Calculated properties

1. BC2N [Pmm2]: r2SCAN meta-GGA ρ 3.46 g/cm3, decomposition energy ΔE_d (compound minus competing phases) 542 meV per atom, cohesive energy 6.70 eV/atom
2. tetragonal BaLaOs2N4 [P4/mmm]: DFT (PBEsol) ρ 9.91 g/cm3, total DOS at the Fermi energy 0.28 per eV per atom
3. Chevrel-phase NaMo6Se8: DFT (PBEsol) ρ 6.73 g/cm3, total DOS at the Fermi energy 0.62 per eV per atom
4. tetragonal BaZnAsF [P4/nmm]: r2SCAN+rVV10 ρ 5.85 g/cm3, decomposition energy ΔE_d (compound minus competing phases) -30 meV per atom, cohesive energy 4.11 eV/atom
5. rhombohedral KCu2Si [R-3m]: r2SCAN meta-GGA ρ 3.73 g/cm3, decomposition energy ΔE_d (compound minus competing phases) 3 meV per atom, cohesive energy 3.41 eV/atom, total DOS at the Fermi energy 0.44 per eV per atom
6. rhombohedral Ca13Mg8Te7O42 [R3]: r2SCAN meta-GGA ρ 4.64 g/cm3, decomposition energy ΔE_d (compound minus competing phases) 30 meV per atom
7. orthorhombic KTaNbO5 [Amm2]: r2SCAN+rVV10 ρ 6.59 g/cm3, decomposition energy ΔE_d (compound minus competing phases) 61 meV per atom, cohesive energy 6.65 eV/atom, total DOS at the Fermi energy 0.19 per eV per atom
8. low-temperature monoclinic barium bismuthate [P2_1/c]: r2SCAN meta-GGA ρ 7.90 g/cm3, decomposition energy ΔE_d (compound minus competing phases) -21 meV per atom, cohesive energy 4.56 eV/atom; vs expt.: BaBiO3 (orthorhombic): density = 7.88 g/cm³
9. rhombohedral RbScO2 [R-3m]: r2SCAN meta-GGA ρ 4.60 g/cm3, decomposition energy ΔE_d (compound minus competing phases) -24 meV per atom, cohesive energy 5.55 eV/atom
10. Cs3Be2I7 [P63]: r2SCAN+rVV10 ρ 3.94 g/cm3, decomposition energy ΔE_d (compound minus competing phases) 49 meV per atom, cohesive energy 2.91 eV/atom
11. cubic PbCdO3 [Pm-3m]: r2SCAN+rVV10 ρ 8.49 g/cm3, decomposition energy ΔE_d (compound minus competing phases) 521 meV per atom, cohesive energy 3.25 eV/atom, total DOS at the Fermi energy 0.07 per eV per atom
12. trigonal Mg2Pd3CuBi3 [P3m1]: r2SCAN+rVV10 ρ 9.24 g/cm3, cohesive energy 3.49 eV/atom, total DOS at the Fermi energy 0.372 per eV per atom
13. monoclinic scandium borate [C2/c]: r2SCAN meta-GGA ρ 3.64 g/cm3, decomposition energy ΔE_d (compound minus competing phases) 24 meV per atom, cohesive energy 7.00 eV/atom; vs expt.: ScBO3 (calcite, R-3c): density = 3.47 g/cm³ (X-ray)
14. monoclinic KSnBr2F [P2_1]: r2SCAN meta-GGA ρ 3.53 g/cm3, decomposition energy ΔE_d (compound minus competing phases) 67 meV per atom, cohesive energy 3.26 eV/atom
15. trigonal Mg9NiCu8Sn9 [P31m]: DFT (PBEsol) ρ 5.91 g/cm3, total DOS at the Fermi energy 0.36 per eV per atom
16. tetragonal RbNa2LuF6 [P4_2]: r2SCAN meta-GGA ρ 4.51 g/cm3, cohesive energy 4.77 eV/atom
17. orthorhombic Li3LaMoN4 [I222]: r2SCAN meta-GGA ρ 4.75 g/cm3, cohesive energy 4.63 eV/atom
18. BaGa4As4O13 [I-4]: r2SCAN meta-GGA ρ 3.49 g/cm3, decomposition energy ΔE_d (compound minus competing phases) 134 meV per atom, cohesive energy 4.54 eV/atom
19. orthorhombic Na3TbCd2Pb2 [Fmm2]: r2SCAN meta-GGA ρ 6.91 g/cm3, total DOS at the Fermi energy 0.225 per eV per atom
20. orthorhombic TlCa2BiTe4 [Cmmm]: r2SCAN+rVV10 ρ 6.25 g/cm3, cohesive energy 3.54 eV/atom
21. tetragonal ZrCuSiP [P4/nmm]: r2SCAN meta-GGA ρ 5.84 g/cm3, decomposition energy ΔE_d (compound minus competing phases) 19 meV per atom, total DOS at the Fermi energy 0.15 per eV per atom
22. orthorhombic Sr2Zr(CN2)4 [Pmna]: r2SCAN meta-GGA ρ 2.86 g/cm3, decomposition energy ΔE_d (compound minus competing phases) 20 meV per atom, cohesive energy 6.01 eV/atom
23. hexagonal ThRhPdH [P-6m2]: r2SCAN meta-GGA ρ 11.32 g/cm3, cohesive energy 5.06 eV/atom, total DOS at the Fermi energy 0.735 per eV per atom
24. Bi2InS4 [R-3m]: r2SCAN meta-GGA ρ 6.03 g/cm3, decomposition energy ΔE_d (compound minus competing phases) 124 meV per atom, cohesive energy 3.09 eV/atom, total DOS at the Fermi energy 0.61 per eV per atom